MgZrAl (10-10) (P-62m), 6.8 Å film by r²SCAN -> surface formation energy 1.61 J/m^2
MgAg4Al2 (R-3m), (0001) surface, 20.8 Å film by HSE06 (remark: doubtful: it includes the strain energy of another functional's geometry) -> surface formation energy 0.64 J/m^2
Heusler TaNi2Al (110), 12.6 Å film by EAM (force field) -> surface formation energy 1.41 J/m^2
AuZnGe (110) (F-43m), 6.4 Å film by PBEsol -> surface formation energy 0.90 J/m^2
RbNaO (100) (P4/nmm), 8.1 Å film by r²SCAN -> surface formation energy 0.44 J/m^2
V5Si (Cmmm), (100) surface, 8.1 Å film by r²SCAN+D3(BJ) -> surface formation energy 3.17 J/m^2
HfCoGe2 (101) (P4/nmm), 10.4 Å film by PET-OMat-S (machine-learned potential) -> surface formation energy 1.46 J/m^2
V5Se4 (101) (I4/m), 6.2 Å film by r²SCAN+SOC (remark: doubtful: it includes the strain energy of another functional's geometry) -> surface formation energy 1.26 J/m^2
BaCaZn (100) (P4/nmm), 9.6 Å film by HSEsol (remark: doubtful: it includes the strain energy of another functional's geometry) -> surface formation energy 0.62 J/m^2
AuInSb (11-20) (P3m1), 10.1 Å film by HSEsol (remark: doubtful: it includes the strain energy of another functional's geometry) -> surface formation energy 0.67 J/m^2
Ti5ZnSb2 (101) (I4/mcm), 11.4 Å film by r²SCAN -> surface formation energy 1.63 J/m^2
IrZn2Ge (0001) (P6_3/mmc), 16.4 Å film by MACE-MPA-0 (machine-learned potential) -> surface formation energy 1.05 J/m^2
BeZnS2 (110) (I-42d), 7.2 Å film by PBEsol -> surface formation energy 0.63 J/m^2
ScZr3Cu4 (110) (P4/mmm), 9.1 Å film by r²SCAN+SOC (remark: doubtful: it includes the strain energy of another functional's geometry) -> surface formation energy 1.55 J/m^2
Ni2Al5 (C2/c), (001) surface, 13.2 Å film by PBEsol -> surface formation energy 1.81 J/m^2
lithium orthoantimonate (010) (P2/c), 12.2 Å film by PBEsol+D3(BJ) (remark: doubtful: it includes the strain energy of another functional's geometry) -> surface formation energy 2.43 J/m^2